rVV10 run on InS (R-3m), sheet, 4 layers finished: electron affinity = 5.35 eV
r2SCAN run on cubic tungsten dioxide (WO2) (Fm-3m) finished: DOS within ~0.4 eV of E_F = 1.291 states/eV per atom
mBEEF run on tetragonal ordered Cd0.5Hg0.25Zn0.25Se (P-4m2) finished: calculated largest energy gap near the Fermi level = 0.718 eV, calculated gap between the highest occupied and lowest unoccupied levels = 0.718 eV
vdW-DF-cx run on rhombohedral KNa2AsI6 (R3), neutral V_K defect, supercell size: 40 atoms, reference: pure elements (remark: doubtful: it includes the strain energy of another functional's geometry) finished: E_form = 3.96 eV
LDA run on monoclinic ordered Ga0.2Al0.8N (Cm), neutral F_i defect, cell size N_atoms = 50 finished: calculated largest energy gap near the Fermi level = 3.245 eV, calculated gap between the highest occupied and lowest unoccupied levels = 0.000 eV
HSE06+D3(BJ) run on monoclinic ordered W0.2Mo0.8Se2 (Cm), Br_Se defect (site 2 of 10), 1 out of 20 finished: calculated largest energy gap near the Fermi level = 1.235 eV, calculated gap between the highest occupied and lowest unoccupied levels = 0.000 eV; vs experiment: undoped W0.2Mo0.8Se2 (alloy, P63/mmc): smallest direct gap 1.55 eV (single crystal, 300 K, A exciton transition energy, exciton binding not added, piezoreflectance)
r2SCAN run on tetragonal ordered Hf0.75Zr0.25C (P4/mmm), Nb_Hf defect (site 1 of 2), 1 out of 12 finished: cell parameter a = 3.286 Å, c = 9.292 Å, average of the 6 shortest interatomic distances from the doping site = 2.286 Å, volume change per atom = -0.734 %
PBEsol run on orthorhombic WHg2TlF6 (Immm), S_F defect (site 1 of 2), 1 out of 18 finished: DOS within ~0.4 eV of E_F = 0.765 states/eV per atom
LDA run on hexagonal AuCu6Ga (P-6m2) finished: DOS within ~0.4 eV of E_F = 0.273 states/eV per atom
r2SCAN+D3(BJ) run on AlGaGe2S6 (P312) finished: formation enthalpy = -0.68 eV atom⁻¹
HSE06 run on orthorhombic LaLuSc2O6 (Imm2) finished: calculated largest energy gap near the Fermi level = 5.518 eV, calculated gap between the highest occupied and lowest unoccupied levels = 5.518 eV
r2SCAN+SOC run on (10-10)-oriented hexagonal Ti5In surface (P-62m), 4.4 Å thick finished: electron work function = 3.43 eV
PBEsol run on (001)-oriented orthorhombic Pd5Ni4 surface (Immm), 10.8 Å thick finished: specific surface energy = 2.35 J/m^2
HSE06 run on (11-20)-oriented rhombohedral TiCuAl2 surface (R-3m), 7.1 Å thick finished: calculated E_gap = 0.00 eV
BEEF-vdW run on D019 WCo3 (P63/mmc), Al substituting for Co, 1 in 18 (remark: doubtful: it includes the strain energy of another functional's geometry) finished: ΔE_sub = -0.12 eV
r2SCAN+rVV10 run on (100)-oriented orthorhombic TiAl2 surface (Pmmn), 6.2 Å thick finished: DOS within ~0.2 eV of E_F = 0.736 states/eV per atom
MS2 run on (001)-oriented tetragonal RuGeSi surface (P4/nmm), 10.7 Å thick (remark: doubtful) finished: electron work function = 4.80 eV
TASK run on (001)-oriented alpha-sodium antimony disulfide surface, 14.2 Å thick finished: electron affinity = 3.21 eV
SCAN+rVV10 run on cubic V6MoFe (Pm-3), neutral vanadium-on-Fe antisite defect, supercell size: 32 atoms, reference: pure elements (remark: doubtful: it includes the strain energy of another functional's geometry) finished: E_form = 0.37 eV
HSE06 run on trigonal CoNi (P-3m1) finished: calculated E_gap = 0.00 eV
r2SCAN run on hexagonal Mg14NbBi (P-6m2), neutral V_Mg defect (next to 12 Mg), supercell size: 48 atoms, reference: pure elements finished: E_form = 0.64 eV
PBEsol run on monoclinic CuTi2O5 (C2/c), neutral V_O defect (2-fold site), cell size N_atoms = 32 finished: calculated gap between the highest occupied and lowest unoccupied levels = 0.126 eV
HSE06 run on WRh2Co, (100) surface slab, ~8 Å thick ({0001} of the parent hexagonal lattice), outermost Co replaced by Ir finished: calculated E_gap = 0.00 eV
r2SCAN run on (100)-oriented orthorhombic Cu2ZnO3 surface (Pmmn), 5.9 Å thick finished: DOS within ~0.2 eV of E_F = 0.768 states/eV per atom
r2SCAN run on (010)-oriented monoclinic AgAuS2 surface (C2/m), 7.2 Å thick finished: DOS within ~0.2 eV of E_F = 0.463 states/eV per atom
r2SCAN run on tetragonal LiMnSb (P4/nmm), neutral Sb_Mn defect, supercell size: 24 atoms, reference: pure elements finished: E_form = 2.39 eV
LDA run on IrCo2 (P-3m1), Ni substituting for Co (site 4 of 4), 4.17% Ni (remark: not the ground state) finished: DOS within ~0.4 eV of E_F = 1.261 states/eV per atom, spin polarization ratio near the Fermi energy = -14.05 %, total magnetization of the cell = 37.87 μB, highest spin moment of any atom = 1.621 μB
r2SCAN run on Au3Ag2In (P-6m2), (11-20) surface, 4.4 Å film finished: average nearest-neighbor distance = 2.800 Å, height difference between the highest and lowest nuclei in the film = 3.611 Å, closest atom–atom distance = 2.778 Å
PBEsol run on (010)-oriented monoclinic Ba2Ir2BGe2 surface (C2/m), 4.3 Å thick finished: electron work function = 3.54 eV
BEEF-vdW run on rhombohedral strontium hexafluorogermanate (SrGeF6) (R-3m), (11-20) face, 7.1 Å thick finished: calculated E_gap = 6.14 eV
N12 run on rhombohedral barium titanate, Rb_Ba defect, 1 out of 9 finished: highest spin moment of any atom = 0.042 μB
LDA run on GeSbTe3, As substituting for Ge in a sheet, 25% As (remark: doubtful) finished: DOS within ~0.4 eV of E_F = 0.420 states/eV per atom